Calculated properties

Compound & Symmetry & System & Theory & Remark & Result \\
\hline
InSn₂Cl₅ & P2₁/c & - & r²SCAN+rVV10 with independent particles and HSE06's gap & - & independent-particle electronic dielectric constant 5.01; Abbe no. 13.4; polarization anisotropy of the absorption onset 0.24 eV; linear absorption coefficient at a wavelength of 589 nm 0.00 per μm \\
Bi₂TeO₄Br₂ & Imm2 & - & r²SCAN+rVV10 & - & V/N 18.4 A^3/atom \\
AgCaTeF & P4/nmm & - & r²SCAN+rVV10 & - & theoretical Kane energy EP of the lowest direct interband transition 3.51 eV \\
Cs₂InF₅ & Cmmm & - & r2SCAN & without LO-TO splitting & ω_max(Γ) 534 1/cm \\
half-Heusler LiMgSb & F4̄3m & - & r2SCAN & - & V/N 24.3 A^3/atom \\
CsGeF3 & R3m & - & HSE06 & - & formation energy -2.51 eV atom⁻¹ \\
GaGeP & Pmn2₁ & - & an optimally tuned hybrid (PBE-based, with a spin-orbit correction) & - & theoretical difference between the minimum direct gap and the fundamental gap with the optimally tuned hybrid functional 0.10 eV \\
YbZnSi & P6₃/mmc & - & r2SCAN & - & bulk resistivity at room temperature 24.7 uOhm cm \\
ScZnSi & P6̄m2 & - & r²SCAN+rVV10 & - & magnetic moment 0.00 μ_B/atom \\
LiMg₂Ni₂Sb₂ & R3m & pair: Li Mg & PET-OMATPES, in a cluster expansion on structures that the potential relaxed and DFT didn't & - & disordering temperature T_dis (MLIP-CE) 3250 K; antisite fraction at 1000 K from an MLIP-based cluster expansion 0.6 %; E_ord (MLIP-CE) 74 meV/atom \\
ScIrH3 & Cmcm & - & phonons alone in r²SCAN, at 300 K & - & r2SCAN electron mean free path at 300 K 19.5 nm \\
RbH & Cmcm & gap: G0W0 & the Bethe-Salpeter equation (on r²SCAN's bands, from G0W0's gap) & - & theoretical energy of the lowest optically active exciton (with Eg from G0W0) 4.74 eV \\
RbIBr₂ & Pnma & - & r²SCAN+rVV10 & without LO-TO splitting & ω_max(Γ) 189 1/cm \\
Li₂MgSn & Fm3̄m & - & phonons alone in PBEsol, at 300 K & - & electron MFP at 300 K 11.9 nm \\
SrGeCl₄ & Pmn2₁ & - & r²SCAN+rVV10 & - & magnetic moment 0.00 μ_B/atom \\
SrNiCuSi & R3m & - & PBEsol & - & formation energy -0.42 eV atom⁻¹ \\
SrAg₂ & Imma & - & anisotropic Eliashberg theory in PBEsol & - & Tc (aniso. Eliashberg) 0.0 K \\
Be3AsP & Cc & - & r²SCAN+rVV10 & - & V/N 13.8 A^3/atom \\
K₂HgBi & I4/mmm & - & r2SCAN & - & magnetic moment 0.00 μ_B/atom \\
half-Heusler ZrIrAs & F-43m & - & r2SCAN & - & formation energy -1.06 eV atom⁻¹ \\
Ca2AlSiI & R3m & - & r²SCAN+rVV10 & - & V/N 26.7 A^3/atom \\
Zn₂InGe₂As₅ & C222₁ & - & an independent-particle absorption spectrum (r²SCAN+rVV10, shifted to HSE06's gap) & - & optical birefringence at 589 nm 0.198; optical constant n at 589 nm 4.21; theoretical absorption onset relative to the band gap 0.07 eV \\
CsNbMoN₄ & P6₃ & - & r2SCAN & - & mean sound velocity (Debye average) 2.79 km/s; maximum sound velocity over all directions 5.00 km/s; slowest speed of sound in any crystal direction 2.46 km/s; characteristic acoustic impedance of the polycrystalline material 17.6 MRayl; minimum lattice thermal conductivity at 300 K (Cahill model) 0.63 W m⁻¹ K⁻¹ \\
PtIn2 & Fm-3m & - & r²SCAN+rVV10 & - & magnetic moment 0.00 μ_B/atom \\